Calculated properties

formula & system & theory & remark & result \\
\hline
an O vacancy with added H near the interface of HfO2/SiO2 on Si0.75Ge0.25(001) strained to Si & 0.1 Å into the amorphous SiO2 from interface 1, the upper (001) face of Si0.75Ge0.25 against SiO2 & DFT-HSE06 & one site in one model; this method missed its lab check & energy of the +1/-1 transition level relative to the valence-band edge of Si0.75Ge0.25 0.61 eV \\
interstitial hydrogen near the interface of SiO2 with Si0.75Ge0.25(001) pseudomorphically strained to Si & z = 5.4 Å into a-SiO2 (z = 0 at interface 1), nearest bonded atoms 1 O at q = +1 and 1 Si at q = -1 & DFT-HSE06 & one site in one model; a metastable level; this method missed its lab check & energy of the +1/0 transition level relative to the valence-band edge of Si0.75Ge0.25 0.83 eV; energy from the +1/0 defect transition level up to the Si0.75Ge0.25 CBM 0.08 eV; +1/0 CTL referenced to the VBM of amorphous SiO2 4.89 eV; energy from the +1/0 transition level up to the amorphous SiO2 CBM 2.58 eV \\